{"formula": "the reaction Ru(dmpd)2* → Ru(CH3C(CH)CHC(CH2)CH3)(dmpd)* + H* on Ru(10-15) precovered with 1.2 dmpd per nm²", "case": "1.69 nm² cell, dmpd: 2,4-dimethylpentadienyl", "xc": "optB88-vdW//rev-vdW-DF2", "remark": "the same calculation in rev-vdW-DF2 missed its lab check on clean surfaces' barriers", "saddle-point energy with respect to the gaseous reactant [eV]": -2.84, "ΔE_TS relative to the clean surface (gas-phase reference for both) [eV]": 1.53}